{"compound": "CdZn3O4", "space_group": "P-43m", "method": "DFT (PBEsol)", "remark": "doubtful: the gap is so narrow that the bands may be inverted", "reciprocal of the direction-averaged inverse hole effective mass [mₑ]": 0.165}
{"compound": "ordered PbHf₀.₅Ti₀.₅O₃", "space_group": "#99", "method": "r2SCAN+rVV10", "reciprocal of the direction-averaged inverse hole effective mass [mₑ]": 0.542, "G_VRH [GPa]": 57.25, "VRH Young's modulus [GPa]": 150.3, "C11 [GPa]": 278.4, "C12 [GPa]": 89.75}
{"compound": "Cd₂As₃I", "space_group": "#15", "method": "DFT (PBE)", "reciprocal of the direction-averaged inverse hole effective mass [mₑ]": 0.506}
{"compound": "ordered Hf₀.₇₅Zr₀.₂₅O₂", "space_group": "#121", "method": "DFT (PBE)", "remark": "doubtful", "reciprocal of the direction-averaged inverse hole effective mass [mₑ]": 1.270}